At the HSE06+D3 level, Pt2BP7F24 in R3m, #160 shows a computed band gap with spin-orbit coupling of 3.89 eV, a density of 3.16 g/cm³ and an energy above competing phases of 68 meV/atom.
According to HSE06 hybrid DFT, BaPb8V6O24 in P-3m1, #164 has a computed band gap with spin-orbit coupling of 4.00 eV.
According to HSEsol, BaSr7Zn8O16 in Pm has a computed band gap with spin-orbit coupling of 3.89 eV, a density of 5.84 g/cm³ and an energy above competing phases of 8 meV/atom.
At the HSE06 hybrid DFT level, Y23AgAl8O48 in Pm, #6 shows a computed band gap with spin-orbit coupling of 2.63 eV.
According to HSEsol, Ag16PbMg7Ge8Se32 in P1, #1 has a computed band gap with spin-orbit coupling of 1.43 eV.
According to HSE06 hybrid DFT, Na3Y4AgSe4S4 in Cm, #8 has a computed band gap with spin-orbit coupling of 2.58 eV.
At the HSE06 hybrid DFT level, K24Mg3AlI32 in R3m, #160 shows a computed band gap with spin-orbit coupling of 1.52 eV.
According to HSE06 hybrid DFT, Dy10TiSi9O34 in Cm, #8 (remark: 4f levels left out) has a computed band gap with spin-orbit coupling of 5.01 eV.
According to HSE06 hybrid DFT, Al20AsN19 in Pm, #6 has a computed band gap with spin-orbit coupling of 0.79 eV.
At the HSE06 hybrid DFT level, ordered In0.875Al0.125As in P-42m, #111 shows a computed band gap with spin-orbit coupling of 0.59 eV.
According to HSEsol, Mg13GeTe7Se7 in R3, #146 has a computed band gap with spin-orbit coupling of 1.70 eV, a density of 3.69 g/cm³ and an energy above competing phases of 76 meV/atom.
According to HSE06 hybrid DFT, NiB32As32 in P-43m, #215 has a computed band gap with spin-orbit coupling of 1.66 eV.
According to HSE06 hybrid DFT, Pr7BiO8I8 in P4mm, #99 (remark: 4f levels left out) has a computed band gap with spin-orbit coupling of 3.66 eV.
At the HSE06 hybrid DFT level, Li23Zr12N23 in P1, #1 shows a computed band gap with spin-orbit coupling of 1.44 eV.
At the HSE06 hybrid DFT level, Gd16MnSi7O40 in P1, #1 shows a computed band gap with spin-orbit coupling of 2.90 eV.
According to HSE06 hybrid DFT, Rb7AgCrMo7Sb8O48 in Cm, #8 has a computed band gap with spin-orbit coupling of 2.33 eV.